Calculated properties

formula, space group, system, method, remark, result
amorphous In-Ga-Zn oxide (In:Ga:Zn = 4:2:3), -, "O atom (neighbours Zn at 1.88 Å (which has 4 O), Zn at 1.90 Å (4 O), Zn at 1.95 Å (4 O); 2.34 Å from the defect) at interstitial H (charge -1; as H on metal; nearest metals Ga at 1.6 Å, Zn at 2.0 Å, In at 2.7 Å, Zn at 3.0 Å and Zn at 3.3 Å)", LAK ΔSCF on r2SCAN geometries, "not checked against measurements; a learned potential made the glass; usually not the lowest form at this charge; without the cell's charged background, about 0.2 eV higher per unit of positive charge", ΔBE(O 1s) relative to the O mean in the defect-free film -0.20 eV
amorphous InGaZnO4, -, "O atom (neighbours Ga at 1.85 Å (which has 4 O), Ga at 1.89 Å (4 O), Zn at 1.93 Å (4 O); 3.27 Å from the defect) at an O vacancy (charge +2; the missing O was bonded to 2 In and 1 Zn; nearest metals In at 2.2 Å, Ga at 2.4 Å, Zn at 2.7 Å, Ga at 3.0 Å and In at 3.0 Å)", LAK ΔSCF on r2SCAN geometries, "not checked against measurements; a learned potential made the glass; without the cell's charged background, about 0.2 eV higher per unit of positive charge", ΔBE(O 1s) relative to the O mean in the defect-free film 0.13 eV
β-Si3N4(0001) with 6.0 NH2 and 6.0 NH per nm², -, "O atom (bonded to N and Si of the surface) of reacted atomic O (turned into H2NO (with NH2 from the slab, on Si)), coverage 0.67 per nm²", HSE06 ΔSCF on r2SCAN+rVV10 geometries, not checked against measurements; other products may be lower, O 1s binding energy shift relative to O bonded to 2 H in gas-phase H2O -3.53 eV
"Si(100)-(2×1), with one OH and one H on each dimer, and every OH on the same side of the row", -, "O atom (in a molecule with no bond to the surface; bonded to H and C; accepting an H bond from O, donating an H bond to O) of intact adsorbed MeOH, coverage 0.85 per nm²", r2SCAN ΔSCF on r2SCAN+rVV10 geometries, not checked against measurements, O 1s CLS (ref. O bonded to H and C in MeOH gas) -1.74 eV; initial-state part of the O 1s shift (relative to O bonded to H and C in gaseous MeOH) 0.23 eV; final-state (screening) part of the O 1s shift (relative to O bonded to H and C in gaseous MeOH) -1.97 eV
wurtzite ZnO, P63mc, "interstitial O, charge 0, atom: O with 1 O at 1.47 Å and 2 Zn at 1.94 Å, part of the defect", PBEsol ΔSCF on r2SCAN geometries, such values missed their lab check, O 1s XPS chemical shift relative to the defect-free host 1.20 eV
clean α-Al2O3(0001), -, "O atom (bonded to C, and to Al of the surface; one of 2 alike) of intact adsorbed CoCp(CO)2, surface concentration Γ = 0.73 nm⁻²", r2SCAN ΔSCF on r2SCAN+rVV10 geometries, "not checked against measurements; less sure, as electrons probably drifted into a level that the hole pulls down", core-level O 1s binding-energy shift (relative to O bonded to C in gaseous CoCp(CO)2) 0.80 eV; final-state (screening) part of the O 1s shift (relative to O bonded to C in gaseous CoCp(CO)2) -0.91 eV
monoclinic ZrO2(001) film on an amorphous SiO2 substrate, -, mean line of the regular O atoms inside the amorphous SiO2 in a stack, HSE06 ΔSCF, one small model of the interface; includes this model's interface dipole, O 1s core-level shift relative to the mean binding energy inside the monoclinic ZrO2 2.00 eV
amorphous gallium-zinc oxide (1:1 Ga:Zn), -, "O atom (of a hydroxyl; neighbours Zn at 1.95 Å (which has 3 O), Zn at 1.98 Å (4 O), Zn at 2.26 Å (5 O); H at 0.975 Å; 0.98 Å from the defect) at an O vacancy holding two H (charge +2; as one H on metal and a hydroxyl; the missing O was bonded to 2 Ga and 1 Zn; nearest metals Ga at 1.7 Å, Ga at 2.1 Å, Zn at 2.2 Å, Zn at 3.3 Å and Zn at 3.5 Å)", HSE06 ΔSCF on r2SCAN geometries, "a learned potential made the glass; without the cell's charged background, about 0.2 eV higher per unit of positive charge", ΔBE(O 1s) relative to the O mean in the defect-free film 1.28 eV
bare Cu(111) slab, -, "O atom (in ClMoO2; bonded to Mo, and to Cu of the surface; one of 2 alike) of the adsorbed product of the step MoO2Cl2 → MoO2Cl* + Cl*, surface concentration Γ = 1.14 nm⁻²", r2SCAN ΔSCF on r2SCAN+rVV10 geometries, not checked against measurements; the product may have lower forms, "O 1s XPS chemical shift referenced to O bonded to Mo in the free MoO2Cl2 molecule after addition of the adsorbate-free surface's work function -3.49 eV; initial-state component of the O 1s binding energy shift with respect to O bound to Mo in gaseous MoO2Cl2, vacuum-referenced by adding the adsorbate-free surface's work function -0.40 eV; final-state term of ΔBE(O 1s) vs. O bonded to Mo in gas-phase MoO2Cl2, after adding the work function Φ of the adsorbate-free surface -3.09 eV"
amorphous In3GaZn2O8 with an amorphous Al2O3 overlayer, -, "O atom (bonded to 1 H at 1.00 Å, 1 Al at 2.04 Å and 2 In at 2.16 to 2.48 Å; bonded to the added H; 0.7 Å into the amorphous In3GaZn2O8 from the interface) at an O vacancy with added 2 H (charge +3; spin moment 1 μB; 1.9 Å into the amorphous In3GaZn2O8 from the interface) in a stack", r2SCAN ΔSCF on HSE06 geometries, atoms' shifts narrowly missed their lab check; one small model of the interface; the mean of any spin-split line; includes a wider rearrangement of the stack; the passivant doesn't stay bonded at the defect, oxygen 1s binding energy minus its average over the interior of the amorphous In3GaZn2O8 lacking the defect 1.66 eV
amorphous In-Zn oxide (In:Zn = 2:1), -, "random atom, defect-free", LAK ΔSCF on r2SCAN geometries, not checked against measurements; a learned potential made the glass, "shift in O 1s core-electron binding energy (ΔCEBE) from the O average of the film without defects, maximum of 16 sites 0.39 eV; 1σ spread of the O 1s core-level binding-energy shift over 16 sites 0.26 eV; chemical shift of the O 1s binding energy with respect to its average in the defect-free film, averaged over the 3 O atoms bound to 2 In and 2 Zn -0.16 eV; chemical shift of the O 1s binding energy with respect to its average in the defect-free film, averaged over the 3 O atoms bound to 3 In and 1 Zn 0.18 eV; mean O 1s core-level binding-energy shift over the 4 sites bonded to 4 In (relative to the O mean in the defect-free film) 0.16 eV; chemical shift of the O 1s binding energy with respect to its average in the defect-free film, averaged over the 3 O atoms bound to 1 In and 3 Zn -0.05 eV"
β-Ga2O3, -, "Va_O–N_O pair, charge +1, on the Ga site with 4 O at 1.84 to 1.87 Å, the O site with 4 Ga at 1.87 to 2.08 Å and the O site with 4 Ga at 1.87 to 2.08 Å, atom: O with 4 Ga at 1.89 to 2.06 Å, 2.1 Å from the defect", PBEsol ΔSCF on r2SCAN geometries, such values missed their lab check, O 1s core-level shift relative to the same site in the perfect crystal 0.86 eV; O 1s binding energy minus its site-averaged value in the defect-free lattice 0.64 eV
amorphous indium gallium zinc oxide with an atomic ratio of In:Ga:Zn = 5:1:6, -, hydroxyl's O at interstitial H (charge +1), HSE06 ΔSCF on r2SCAN geometries, "a learned potential made the glass; without the cell's charged background, about 0.2 eV higher per unit of positive charge; some sites include a lasting rearrangement of the glass", "average O 1s chemical shift from the mean oxygen binding energy in the defect-free film (16 sites) 1.62 eV; XPS binding-energy shift of O 1s from the oxygen average in the defect-free film (lowest value among 16 sites) 1.19 eV; shift in O 1s core-electron binding energy (ΔCEBE) from the O average of the film without defects, maximum of 16 sites 2.14 eV; chemical shift of the O 1s binding energy with respect to its average in the defect-free film, averaged over the 8 O atoms bound to 2 In and 1 Zn 1.61 eV; chemical shift of the O 1s binding energy with respect to its average in the defect-free film, averaged over the 5 O atoms bound to 1 In and 2 Zn 1.44 eV"
amorphous indium-gallium oxide (1:5 In:Ga), -, O atom (of those within 4 Å) whose 1s level changes most at interstitial H (charge -1), r2SCAN ΔSCF, "not checked against measurements; a learned potential made the glass; without the cell's charged background, about 0.2 eV higher per unit of positive charge; some sites include a lasting rearrangement of the glass; most sites probably have a lower form", "average O 1s chemical shift from the mean oxygen binding energy in the defect-free film (8 sites) -0.49 eV; XPS binding-energy shift of O 1s from the oxygen average in the defect-free film (lowest value among 8 sites) -1.20 eV; shift in O 1s core-electron binding energy (ΔCEBE) from the O average of the film without defects, maximum of 8 sites -0.11 eV; mean O 1s core-level binding-energy shift over the 4 sites bonded to 3 Ga (relative to the O mean in the defect-free film) -0.40 eV; chemical shift of the O 1s binding energy with respect to its average in the defect-free film, averaged over the 3 O atoms bound to 1 In and 2 Ga -0.65 eV"
amorphous indium gallium zinc oxide with an atomic ratio of In:Ga:Zn = 1:2:1, -, "O atom (neighbours Ga at 1.91 Å (which has 4 O), Zn at 1.97 Å (5 O), Zn at 2.05 Å (4 O), Zn at 2.10 Å (4 O)), quenched, defect-free, sample ID 2", HSE06 ΔSCF on r2SCAN geometries, not checked against measurements; a learned potential made the glass, ΔBE(O 1s) relative to the O mean in the defect-free film 0.27 eV
amorphous indium gallium zinc oxide with an atomic ratio of In:Ga:Zn = 1:3:6, -, "O atom (neighbours Zn at 1.85 Å (which has 3 O), Zn at 1.90 Å (4 O), Zn at 1.94 Å (4 O); 2.64 Å from the defect) at an O vacancy holding one H (charge +1; as H on metal; the missing O was bonded to 1 In, 1 Ga and 1 Zn; nearest metals Ga at 2.0 Å, Zn at 2.3 Å, In at 2.7 Å, Zn at 3.3 Å and Zn at 3.5 Å)", LAK ΔSCF on r2SCAN geometries, "not checked against measurements; a learned potential made the glass; includes a lasting rearrangement of the glass; without the cell's charged background, about 0.2 eV higher per unit of positive charge", ΔBE(O 1s) relative to the O mean in the defect-free film -0.08 eV
(111) surface of iridium with 25% of its fcc hollows occupied by oxygen in a 2×2 superstructure, -, "O atom (in OH; bonded to H, and to Ir of the surface) of reacted EtCOOH (split into C3H5O (on Ir and O) and OH (on Ir)), surface concentration Γ = 0.98 nm⁻²", RPBE ΔSCF on r2SCAN+rVV10 geometries, not checked against measurements; other products may be lower, "core-level O 1s binding-energy shift (relative to O bonded to H and C in gaseous EtCOOH, after adding the adsorbate-free surface's work function) -4.71 eV"
SiO2 on Si(110), -, O atom (bonded to 2 Si at 1.61 Å with an angle of 142°; 4.1 Å from the defect's centre; 3.6 Å into the amorphous SiO2 from the interface) at a Si dangling bond (backed by three O) (charge 0; spin moment 1 μB; 4.3 Å into the amorphous SiO2 from the interface) in a stack, HSE06 ΔSCF, atoms' shifts narrowly missed their lab check; one small model of the interface; the mean of any spin-split line, "E_B(O 1s, with defect) − E_B(O 1s, same atom without defect) 0.00 eV"
α-quartz SiO2, P3221, "Hf on Si's site next to a vacancy of Si, charge 0, atom: O with 1 Si at 1.60 Å and 1 Hf at 2.05 Å, 1.7 Å from the defect", r2SCAN ΔSCF, such values missed their lab check, O 1s XPS chemical shift relative to the defect-free host -1.88 eV; O 1s initial-state CLS vs. defect-free bulk -1.24 eV; final-state relaxation contribution to the O 1s BE shift from the perfect-lattice value -0.64 eV
amorphous indium-gallium oxide (1:1 In:Ga), -, "O atom (neighbours In at 2.19 Å (which has 4 O), In at 2.20 Å (5 O), In at 2.21 Å (6 O), In at 2.24 Å (5 O); 2.76 Å from the defect) at an O vacancy (charge 0; the missing O was bonded to 2 In and 1 Ga; nearest metals Ga at 1.7 Å, In at 1.9 Å, In at 2.0 Å, Ga at 3.7 Å and In at 3.7 Å)", HSE06 ΔSCF on r2SCAN geometries, not checked against measurements; a learned potential made the glass; the structure isn't a minimum in HSE06, ΔBE(O 1s) relative to the O mean in the defect-free film -0.20 eV
amorphous indium gallium zinc oxide with an atomic ratio of In:Ga:Zn = 1:1:2, -, "O atom (neighbours Ga at 1.95 Å (which has 4 O), In at 2.08 Å (6 O), In at 2.12 Å (5 O), Zn at 2.43 Å (4 O); 2.47 Å from the defect) at interstitial H (charge -1; as H on metal; nearest metals Zn at 1.7 Å, Ga at 1.7 Å, Zn at 2.9 Å, Zn at 3.0 Å and In at 3.3 Å)", HSE06 ΔSCF on r2SCAN geometries, "not checked against measurements; a learned potential made the glass; usually not the lowest form at this charge; includes a lasting rearrangement of the glass; without the cell's charged background, about 0.2 eV higher per unit of positive charge", ΔBE(O 1s) relative to the O mean in the defect-free film -0.48 eV
amorphous InGaZnO4 with an amorphous HfO2 overlayer, -, "O atom (bonded to 1 Ga at 1.92 Å, 1 Zn at 1.97 Å and 1 In at 2.07 Å; 6.4 Å into the amorphous InGaZnO4 from the interface) in a stack", PBEsol ΔSCF on HSE06 geometries, atoms' shifts narrowly missed their lab check; one small model of the interface, ΔE_B(O 1s) referenced to the average line position inside the a-InGaZnO4 layer -0.44 eV; initial-state contribution to the O 1s core-level shift relative to the mean line inside the amorphous InGaZnO4 -0.33 eV; screening contribution to the O 1s binding energy shift relative to the average in the amorphous InGaZnO4 interior -0.11 eV
TiN(001)–monoclinic HfO2(010)–TiN(001) sandwich structure, -, O atom (bonded to 2 Hf at 1.96 to 2.00 Å and 1 Ti at 2.05 Å; 2.9 Å from the defect's centre; 2.0 Å into the monoclinic HfO2(010) from the electrode's outer plane) at O on N's site (in the electrode's outer plane) in a stack, PBEsol ΔSCF on r2SCAN geometries, "atoms' shifts narrowly missed their lab check; one small model of the interface; the stack has a lower, rebuilt form; the shift's zero is unsure by a few tenths of an eV", "O 1s binding energy minus its mean over atoms 3 to 5.5 Å from the metal in monoclinic HfO2(010) without the defect -0.21 eV; O 1s ΔBE, initial-state part (ref. mean line 3–5.5 Å from the metal in defect-free m-HfO2(010)) -0.09 eV; O 1s core-level shift due to final-state effects, taking as reference the mean line 3 to 5.5 Å from the metal in the defect-free monoclinic HfO2(010) film -0.12 eV"
amorphous SiO2 with an amorphous HfO2 overlayer, -, O atom (bonded to 1 Si at 1.62 Å and 2 Hf at 2.20 to 2.22 Å; 2.5 Å from the defect's centre; 0.2 Å into the amorphous HfO2 from the interface) at an O vacancy with added F (charge -1; 1.6 Å into the amorphous HfO2 from the interface) in a stack, r2SCAN ΔSCF on HSE06 geometries, atoms' shifts narrowly missed their lab check; one small model of the interface; includes a wider rearrangement of the stack; atoms move off their sites, "E_B(O 1s, with defect) − E_B(O 1s, same atom without defect) -2.00 eV"
monoclinic HfO2, P21/c, "Li on Hf's site, charge -1, atom: O with 1 O at 1.49 Å, 1 Li at 2.09 Å and 1 Hf at 2.15 Å, 2.1 Å from the defect", r2SCAN ΔSCF, such values missed their lab check, O 1s core-level shift relative to the same site in the perfect crystal 1.58 eV; O 1s binding energy minus its site-averaged value in the defect-free lattice 1.34 eV; O 1s initial-state CLS vs. the equivalent site in defect-free bulk 1.47 eV; ΔE_B(O 1s) due to final-state effects (vs. the same site in the pristine host) 0.11 eV
SiO2 on Si0.75Ge0.25(110) strained to Si, -, O atom (bonded to 2 Si at 1.62 to 1.69 Å with an angle of 126°; 3.2 Å from the defect's centre; 0.9 Å into the amorphous SiO2 from the interface) at a Si dangling bond (backed by two Si and one Ge) (charge -1; 0.6 Å into the Si0.75Ge0.25 from the interface) in a stack, r2SCAN ΔSCF on HSE06 geometries, atoms' shifts narrowly missed their lab check; one small model of the interface, "E_B(O 1s, with defect) − E_B(O 1s, same atom without defect) -0.57 eV"
amorphous indium gallium zinc oxide with an atomic ratio of In:Ga:Zn = 2:1:3, -, "O atom (neighbours Ga at 1.84 Å (which has 4 O), Zn at 1.92 Å (2 O), Zn at 2.08 Å (5 O), Zn at 2.18 Å (4 O); 3.16 Å from the defect) at an O vacancy holding two H (charge 0; as two H on metals; the missing O was bonded to 1 In and 2 Zn; nearest metals Zn at 2.2 Å, In at 2.2 Å, Zn at 2.4 Å, In at 2.9 Å and Zn at 3.2 Å)", LAK ΔSCF on r2SCAN geometries, not checked against measurements; a learned potential made the glass, ΔBE(O 1s) relative to the O mean in the defect-free film 0.42 eV
"H/Ru(0001) (1 ML, fcc hollow)", -, "O atom (in HO2; bonded to H and O, and to Ru of the surface) of reacted O2 (turned into HO2 (with H from the slab, on Ru)), surface concentration Γ = 0.99 nm⁻²", PBEsol ΔSCF on r2SCAN+rVV10 geometries, not checked against measurements; other products may be lower, "O 1s binding energy shift relative to O bonded to 2 H in gas-phase H2O, with the work function of the adsorbate-free surface added -2.62 eV"
amorphous indium gallium zinc oxide with an atomic ratio of In:Ga:Zn = 1:4:1, -, "O atom (neighbours Ga at 1.83 Å (which has 4 O), Ga at 1.86 Å (3 O), In at 2.21 Å (6 O); 2.3 Å from the defect) at an O vacancy (charge 0; the missing O was bonded to 3 Ga; nearest metals Ga at 1.6 Å, Ga at 1.7 Å, Ga at 2.4 Å, Ga at 2.8 Å and Ga at 3.2 Å)", LAK ΔSCF on r2SCAN geometries, not checked against measurements; a learned potential made the glass, ΔBE(O 1s) relative to the O mean in the defect-free film -0.01 eV
amorphous Al2O3 with an amorphous ZrO2 overlayer, -, O atom (bonded to 3 Zr at 2.08 to 2.31 Å; 5.2 Å from the defect's centre; 4.5 Å into the amorphous ZrO2 from the interface) at an O vacancy (charge +1; spin moment 1 μB; 1.7 Å into the amorphous ZrO2 from the interface) in a stack, r2SCAN ΔSCF on HSE06 geometries, atoms' shifts narrowly missed their lab check; one small model of the interface; the mean of any spin-split line; includes a wider rearrangement of the stack; the carrier is trapped on other atoms nearby, "E_B(O 1s, with defect) − E_B(O 1s, same atom without defect) 0.57 eV"
amorphous indium gallium zinc oxide with an atomic ratio of In:Ga:Zn = 1:1:4, -, "O atom (neighbours Zn at 2.01 Å (which has 4 O), In at 2.15 Å (5 O), In at 2.16 Å (6 O), Zn at 2.18 Å (5 O)), quenched, defect-free, sample ID 2", r2SCAN ΔSCF, not checked against measurements; a learned potential made the glass, ΔBE(O 1s) relative to the O mean in the defect-free film -0.62 eV
amorphous In-Ga-Zn oxide (In:Ga:Zn = 2:1:1), -, "O atom (neighbours In at 2.03 Å (which has 6 O), In at 2.06 Å (5 O), In at 2.16 Å (6 O)), defect-free, quenched sample 4", r2SCAN ΔSCF, not checked against measurements; a learned potential made the glass, ΔBE(O 1s) relative to the O mean in the defect-free film -0.42 eV